{"formula": "gallium(III) phosphide", "case": "migration of the As interstitial, q=+1", "xc": "HSE", "Em (3D) [eV]": 0.89}
{"formula": "calcium fluoride", "case": "F diffusion via vacancies, fluorite-type, q=+1", "xc": "RPA+ on r2SCAN's orbitals", "single-hop diffusion barrier at the shortest hop distance of 2.72 Å [eV]": 0.30}